Within HSE06 on r²SCAN geometries, a Zn atom (neighbours O at 1.96, 1.98, 2.07 and 2.24 Å; H at 1.68 Å; nearest metal Zn at 2.74 Å; 1.68 Å from the defect) at two interstitial H from a split H2 (charge 0; as one H on metal and a hydroxyl; the metals nearest to either H are Zn at 1.7 Å, Zn at 1.8 Å, Ga at 2.3 Å, Zn at 2.5 Å and In at 2.7 Å) in non-crystalline In–Ga–Zn oxide with [In]:[Ga]:[Zn] = 1:3:6 (remark: such values missed their lab check; a learned potential made the glass) is found to have a ⁶⁷Zn quadrupole coupling constant (C_Q) of 12.4 MHz and a quadrupolar asymmetry parameter η_Q of 0.82.
Within ωB97M-V//ωB97X-D3(BJ), the gas-phase dissociative ionization e⁻ + V(NtBu)Cl3 → V(NtBu)Cl2⁺ + Cl + 2 e⁻ (remark: not checked against measurements) is found to have a thermochemical threshold at 0 K of 11.98 eV.
CH3CH(CH3)CH3 on the (001) face of Al/Cu-terminated η2-CuAl in the b < c < a setting was studied in detailed balance with unit sticking on optB88-vdW//rev-vdW-DF2 (remark: the same calculation in rev-vdW-DF2 missed its lab check on binding energies), where its log10 of the rate constant for desorption in s⁻¹ at 200 °C equals 10.5, its log10 of the rate constant for desorption in s⁻¹ at 300 °C equals 11.2 and its log10 of the rate constant for desorption in s⁻¹ at 400 °C equals 11.7.
An O atom (bonded to 3 Ga; 2.80 Å from the defect) at interstitial H (charge -1; as a hydroxyl; nearest metals Ga at 2.4 Å, Ga at 2.5 Å, Ga at 2.5 Å, Ga at 2.7 Å and Ga at 2.9 Å) in amorphous Ga-Zn oxide (Ga:Zn = 5:1) was studied in LAK on r²SCAN geometries (remark: such values missed their lab check; a learned potential made the glass; metals trap two of the electrons; includes a lasting rearrangement of the glass), where its ¹⁷O quadrupole coupling constant (C_Q) equals 5.20 MHz.
HCO on O-precovered Ru(10-15) (8.9 O/nm²) (simulation cell of 1.35 nm² in the surface plane) was studied in rev-vdW-DF2 (remark: the layer rearranges into a higher form than its reference, and a lower one may exist; the search may have missed a lower arrangement of the layer), where its d_min(C–Ru), adsorbate C to surface Ru equals 1.98 Å, its d_min(O–Ru), adsorbate O to surface Ru equals 2.14 Å, its carbon–hydrogen bond length in the adsorbate equals 1.11 Å and its carbon–oxygen bond length in the adsorbate equals 1.25 Å.
O-vacancy-assisted migration of O-site S in rock-salt MgO (path: the lowest for long-range travel, charge +2) was studied in DFT (PBEsol) (remark: not checked against measurements), where its diffusion energy barrier equals 2.32 eV, its migration volume (positive if pressure raises the barrier) equals 6.5 Å3, its minimum ∂E_m/∂ε_biax over orientations, (001) plane, tensile strain positive equals -100 meV/%, its strain derivative of the migration barrier for biaxial strain in the (001) plane (tensile positive), maximum over orientations equals -81 meV/%, its min. dE_m/dε over orientations (uniaxial stress ∥ [110], tensile ε > 0) equals -139 meV/% and its maximum strain derivative of the migration barrier over orientations, uniaxial stress along [110] (tensile strain positive) equals 45 meV/%.
Within r²SCAN+rVV10, an unsupported 8-cation-layer Hf0.5Zr0.5O2 (112) slab cleaved from the tetragonal P42/nmc phase (hkl for a 3.6 × 3.6 × 5.2 Å cell, Hf/Zr planes alternating, 1 × (O → NH) per face per 37 Å²) (remark: not checked against measurements; it may have no barrier to the lower form; only metastable) is found to have a magnitude of the surface stress f_xy (x along the 5.06 Å cell edge) of 0.01 N/m.
The N–vacancy complex (N_O–V_Zn) in InGaZnO4 in #10 (cation-ordered structure, O site coordinated by 2 Ga + 2 Zn, average distance 1.99 Å, total magnetic moment 1 μB for q = +2 and 2 μB for q = +1, metastable configuration for q = +2) was studied in DD-r²SCAN (remark: the same atoms are lower as another defect), where its mass-weighted structural difference ΔQ = (Σ m_i ΔR_i²)^½ between charge states +2 and +1 equals 5.55 amu^½ Å and its ΔR_max between charge states +2 and +1 equals 0.48 Å.
the product complex of the gas-phase ligand exchange SiHCl3 + In(CH3)3 → SiHCl2CH3 + In(CH3)2Cl (singlet) was studied in ωB97X-D3(BJ), where its indium–chlorine distance for the bond that the reaction forms equals 2.40 Å and its indium-chlorine bond order from Mayer analysis for the bond that the reaction forms equals 0.80.
The reaction O-H* + ZrCp(NMe2)3 → O-Zr(C5H5)(NMe2)2* + HNMe2 (first ligand exchange) on hydroxylated β-Ga2O3 substrate, (010) face, OH site density 5.8 nm^-2 (terminal) and 5.8 nm^-2 (bridging) (1.37 nm² slab cell) was studied in rev-vdW-DF2//r²SCAN+rVV10 (remark: r2SCAN+rVV10 missed its lab check on barriers; a barrierless path may exist; a lower path may exist), where its E_a from the adsorbed state equals 0.26 eV, its transition-state energy relative to the separated reactants equals -0.83 eV and its reverse barrier height with respect to the products in their adsorbed state equals 0.63 eV.
Au_i diffusion in V2N in #162 was studied in DFT (r2SCAN), where its net Bader charge of the Au atom in the transition state equals -0.83 e, its magnetic moment of Au at the transition state equals 0 Bohr magnetons, its V_rel (saddle point) equals 18.9 Å3, its shortest Au-V interatomic distance at the saddle point equals 2.27 Å and its shortest Au-N interatomic distance at the saddle point equals 2.56 Å.
Within hybrid DFT (HSE06), the Ba–Ba complex (Ba_Hf–Ba_Hf) in monoclinic HfO2 (charge -1, spin 1/2, about C1 symmetry, nucleus: Hf with 7 O at 2.01 to 2.28 Å, 2.01 Å from the atom with the most spin) (remark: this charge is never the stable one; the isotropic part lacks core polarization) is found to have a ¹⁷⁷Hf principal hyperfine coupling constant (smallest in magnitude) of -25.0 MHz, a principal component of A(¹⁷⁷Hf) with the second-largest magnitude of -26.0 MHz and a ¹⁷⁷Hf HFC principal value A_ii (greatest in magnitude) of -27.6 MHz.
Within r²SCAN+rVV10, the band of the symmetric C-H stretch of CH3 bonded to Si (2 modes per cell) at the reacting site after the step SiMe3Cl → SiMe3* + Cl* on pristine α-Al2O3(0001) (lateral cell size 1.4 nm²) (remark: such values missed their lab check in r2SCAN+rVV10; other bonds also changed, which the equation doesn't show; the product may have lower forms) is found to have an intensity-weighted mean harmonic frequency of 3012 cm^-1, a Morse-corrected vibrational frequency of 2883 cm^-1 and a harmonic wavenumber after deuteration (H → D) of 2165 cm^-1.
Au replacing Ta (Au_Ta) in TaN in #189 (energetically preferred site among the inequivalent ones) was studied in PBEsol on r²SCAN geometries (remark: not checked against measurements; may not be converged with the cell's size), where its dissolution energy of Au with elemental bulk Au and Ta as reference states equals 4.95 eV.
Within optB86b-vdW on r²SCAN geometries, Cd replacing N (Cd_N) in Ta4N5 in #87 (most favorable crystallographically distinct site, rich conditions limited only by the pure elements or spontaneous vacancies, no other intermetallics or compounds included) (remark: not checked against measurements) is found to have a solution energy of Cd under Ta-rich conditions, relative to bulk Cd of 3.30 eV and a solution energy of Cd under N-rich conditions, relative to bulk Cd of 5.34 eV.
the reaction of [TiO(OH)4]²⁻ with C3H6O3 in water to give [TiO(C3H4O3)(OH)2]²⁻ plus 2 H2O (ligand, in any protonation state: L-lactate) was studied in ωB97M-V/SMD//B3LYP-D4 with 12 explicit outer waters plus a DLPNO-CCSD(T) correction found without them (remark: not checked against measurements, and ωB97M-V/SMD's mean absolute error on binding constants is 2.5 log units), where its log K_eq at 25 °C equals 11.9.
Within LAK with a full core hole on r²SCAN geometries, the O atom (of those within 4 Å) whose 1s level changes most at an O vacancy (charge +2) in non-crystalline In–Ga–Zn oxide with [In]:[Ga]:[Zn] = 2:1:2 (remark: such values missed their lab check; a learned potential made the glass; some sites include a lasting rearrangement of the glass) is found to have a dispersion (1 s.d.) of oxygen K-edge X-ray absorption centroids across 31 sites of 0.23 eV, a center of gravity of the O K-edge absorption between 528 and 548 eV, averaged over the 3 sites with 2 In and 1 Ga nearest neighbors (1 eV broadening, calibrated against the experimental ZnO peak) of 538.50 eV, a 5-site mean of the normalised first moment M_1/M_0 of the O K-edge XAS for absorbers bonded to 2 In, 1 Ga and 1 Zn (528–548 eV integration window, 1 eV broadening, calibrated against the measured ZnO peak) of 538.30 eV, a center of gravity of the O K-edge absorption between 528 and 548 eV, averaged over the 3 sites with 2 In and 2 Zn nearest neighbors (1 eV broadening, calibrated against the experimental ZnO peak) of 538.24 eV, a center of gravity of the O K-edge absorption between 528 and 548 eV, averaged over the 3 sites with 3 In and 1 Zn nearest neighbors (1 eV broadening, calibrated against the experimental ZnO peak) of 538.38 eV and a 4-site mean of the normalised first moment M_1/M_0 of the O K-edge XAS for absorbers bonded to 1 In, 1 Ga and 1 Zn (528–548 eV integration window, 1 eV broadening, calibrated against the measured ZnO peak) of 538.44 eV.
A Ga atom (bonded to 6 O; 3.73 Å from the defect) at an O vacancy holding one H (charge +1; as H on metal; the missing O was bonded to 2 In and 1 Ga; nearest metals Ga at 1.9 Å, In at 2.7 Å, Ga at 3.0 Å, Ga at 3.2 Å and In at 3.2 Å) in amorphous In-Ga oxide (In:Ga = 1:2) was studied in HSE06 on r²SCAN geometries (remark: such values missed their lab check; a learned potential made the glass), where its nuclear quadrupole coupling constant C_Q of ⁷¹Ga equals 15.6 MHz.
Within HSE06+D3(BJ), an O dangling bond (backed by three Hf) with F in place of the O near the interface of amorphous HfO2 on monolayer WS2 (distance from interface 1 into the amorphous HfO2: 1.9 Å) (remark: one site in one model; shallow levels aren't counted) is found to have a stable charge state q for all Fermi levels in the gap of the WS2 monolayer of 0.00 e.
Within binary-encounter-Bethe (BEB) theory on G0W0 levels//ωB97X-D3(BJ), gaseous PHEt (name: ethylhydridophosphorus) (remark: this method missed its lab check) is found to have a maximum total electron-impact ionization cross section of 10.4 Å².
Si_C near the interface of 4H-SiC(11-20) capped with nitrided SiO2 (in 4H-SiC, 2.1 Å from interface 2, site coordinated by 4 Si) was studied in DFT (r2SCAN) (remark: one site in one model; the same calculation in HSE06 missed its lab check), where its effective correlation energy U for defect charge q = +1 equals 0.52 eV.
Within PBEsol on HSE06 geometries, the Mg–Mg complex (Mg_B–Mg_B) in c-BN (charge -1, spin 1/2, about C2v symmetry, nucleus: N with 4 B at 1.55 to 1.57 Å, 5.15 Å from the atom with the most spin, mean of 2 alike) is found to have an a_iso(¹⁴N) of 1.55 MHz, a ¹⁴N dipolar HFCC A_dip (A∥ = A_iso + 2A_dip) of 1.22 MHz, a ¹⁴N nuclear quadrupole coupling constant of -0.17 MHz and a site spin magnetisation (Voronoi-cell integration) of 0.019 electrons.
an extra Ti atom in hydrogenated amorphous silicon carbonitride (SiCN:H) with 39% H (charge +3, mean over cells' lowest sites) was studied in DFT (r2SCAN) (remark: this method missed its lab check; the glass is a bond-switching model), where its shortest interatomic distance from Ti equals 1.96 Å.
Within r²SCAN+rVV10, hexagonal La2O3(0001), initially bare, with 5.8 O per nm² each replaced by 2 Br (lateral cell area of 1.20 nm²) (remark: a rebuilt layer, which a real surface needn't reach; from a provisional projection) is found to have a mean ICOHP per Br–La bond for added Br coordinated to 4 La and lying more than 0.6 Å below at least one of them of -1.78 eV and a Br–La bond order ⟨ICOBI⟩ for added Br with 4-fold La coordination and at least one bonded La more than 0.6 Å above it of 0.28.
Within DD-r²SCAN, Ga on In's site next to a vacancy of In in bixbyite In2O3 in Ia-3 (on the In site with 6 O neighbours at a mean 2.19 Å and the In site with 6 O neighbours at a mean 2.19 Å, net spin 3 μB at charge +2 and 2 μB at charge +1) (remark: the same atoms are lower as another defect) is found to have a mass-weighted structural difference ΔQ = (Σ m_i ΔR_i²)^½ between charge states +2 and +1 of 3.01 amu^½ Å and a ΔR_max between charge states +2 and +1 of 0.17 Å.
Within PBE0-D4//rev-vdW-DF2, solid La(C5HMe4)3 (C5HMe4 has SMILES Cc1c(C)c(C)[cH-]c1C) (hypothetical R-3 molecular crystal with 2 formula units in the primitive cell, packing taken from the Ce analog) (remark: the same calculation in rev-vdW-DF2 missed its lab check on differences between like compounds; melting and decomposition are ignored; this method overstates metal-organics' vapor pressures, on average over tenfold) is found to have a log10(p_vap/Pa) at 25 °C of -4.0, a log10(p_vap/Pa) at 200 °C of 3.9, a log10(p_vap/Pa) at 250 °C of 5.1, a log10(p_vap/Pa) at 300 °C of 6.1 and a solid–vapour equilibrium temperature at 1 Torr of 418 K.
Within harmonic transition-state theory on r²SCAN+rVV10//rev-vdW-DF2, the reaction Si3H8* → SiH3SiH2* + SiH3* on Co/Si-terminated CoSi(100) precovered with 3.2 Me-amd per nm² (1.56 nm² cell, Me-amd: N,N'-dimethylacetamidinate) (remark: the same calculation in rev-vdW-DF2 missed its lab check on clean surfaces' barriers; it may split as it lands; the layer has a lower arrangement that the search missed; the barrier may be far too high, as the path may not begin at the reactant's lowest pose; the barrier may be too low, as DFT didn't follow the whole path; the slab's lower magnetic state isn't used) is found to have a log10 of the forward rate constant in s⁻¹ at 200 °C of -4.2, a log10 of the forward rate constant in s⁻¹ at 300 °C of -1.7 and a log10 of the forward rate constant in s⁻¹ at 400 °C of 0.1.
Within ωB97M-V//ωB97X-D3(BJ), gaseous Mo((CH3)3CNH)Br3 (remark: the singlet is spin-contaminated, so the true gap may be twice this) is found to have a singlet–triplet gap (E_S − E_T) of 31.4 kJ mol⁻¹.
Within r²SCAN with a full core hole, an O atom (neighbours Zn at 2.03 Å (which has 5 O), In at 2.06 Å (5 O), In at 2.14 Å (5 O), In at 2.34 Å (6 O)) in non-crystalline In–Ga–Zn oxide with [In]:[Ga]:[Zn] = 5:1:6 (pristine, quenched model 5, 1 eV broadening, energies calibrated against the measured ZnO peak) (remark: such values missed their lab check; a learned potential made the glass) is found to have a X-ray absorption onset E_onset at the O K edge (0.25 Mb criterion) of 531.72 eV, an E_centroid (O K-edge XAS, 528–548 eV) of 538.26 eV, an O K-edge XAS peak position (1st of 3 peaks) of 534.3 eV, an O K-edge photoabsorption peak location (no. 2 of 3) of 538.6 eV and an energy of the 3rd of 3 absorption maxima at the oxygen K edge of 547.1 eV.
A C atom (in C6H12NSi2; bonded to 3 H and Si; C-Si 1.86 Å) of reacted SiMe3(NHSiMe3) (split into C6H12NSi2 (on Ti) and 7 × H (on Ti)) on bare Ti(0001) (coverage 0.84 per nm²) was studied in RPBE ΔSCF on r²SCAN+rVV10 geometries (remark: not checked against measurements; other products may be lower; the hole is probably overscreened in this small cell; a charge-transfer final state, so the main line may lie higher), where its core-level C 1s binding-energy shift (relative to C bonded to 3 H and Si in gaseous SiMe3(NHSiMe3), after adding the adsorbate-free surface's work function) equals -0.47 eV.
a 2-atom Re cluster on α-cristobalite SiO2(101) with 4.9 single silanols per nm² (lowest form found, unreacted with the surface) was studied in r²SCAN+rVV10 (remark: this method missed its lab check; rests on an intact structure that is metastable against reacting with the surface), where its cluster binding energy per atom vs. separated adatoms on the surface (positive = bound) equals 1.80 eV, its energy required to detach a single atom from the cluster onto the bare surface as an isolated adatom equals 3.60 eV, its excess energy per atom relative to the bulk metal equals 5.73 eV and its energy released per atom on forming the adsorbed cluster from free gas-phase atoms (positive if exothermic) equals 2.23 eV.
Within PBEsol ΔSCF on r²SCAN geometries, the Ca–Sc complex (Ca_Ga–Sc_Ga) in hexagonal GaN (charge -1, atom: Sc with 4 N at 2.00 to 2.09 Å, part of the defect) (remark: such values missed their lab check, which had only other elements) is found to have a Sc 2p core-level binding energy shift relative to substitutional Sc on the Ga site in charge state 0 of -0.64 eV.